NiAl (space group Pm-3m), Nb migration by the vacancy mechanism, on Al's site, paired with a vacancy of Al / r²SCAN / Bader charge of Nb (at the transition state): 1.14 e / magnetic moment of Nb (at the transition state): 0 μB / relaxation volume (at the transition state): 6.4 Å³ / shortest Nb-Ni distance (at the transition state): 2.47 Å / shortest Nb-Al distance (at the transition state): 2.84 Å